DFT results

Within DFT-r2SCAN, the (102) surface plane of ordered CoGa0.5Al0.5 (P4/mmm, #123) is found to have a specific surface energy of 2.00 J m-2.
Within DD-r²SCANH with spin-orbit coupling, AgZnInSe3 (C2221) is found to have a DD-r2SCANH minimum direct gap minus fundamental gap of 0.00 eV.